Simulation summary

Formula & Symmetry & Theory & Orbital-resolved DOS at EF for Y 4d (eV⁻¹ per Y atom) & Orbital-resolved DOS at EF for Ir 5d (eV⁻¹ per Ir atom) & Orbital-resolved DOS at EF for Ge 4s (eV⁻¹ per Ge atom) & Orbital-resolved DOS at EF for Ge 4p (eV⁻¹ per Ge atom) \\
\hline
yttrium iridium germanide (Y3Ir4Ge13) & Pm-3n, #223 & r2SCAN meta-GGA & 0.35 & 0.24 & 0.048 & 0.29 \\